Computed values

V_O in TiN(001)/a-HfO$_{2}$/TiN(001) with 5.2×10¹⁴ cm⁻² extra O (2.1 Å from the terminating plane of the electrode at interface 1, local bonding 1 Hf + 1 Ti, density per area 8.6×10¹³ cm⁻²) was studied in DFT-r2SCAN (remark: one site in one model; only its sign was checked against measurements), where its shift of the electron barrier (positive if the effective work function rises) equals -0.23 eV.